rev-vdW-DF2 run on C* on Ru(0001) with 5.9 pre-adsorbed I* per nm², surface cell area 1.02 nm² finished: minimum adsorbate–surface C–Ru distance = 1.86 Å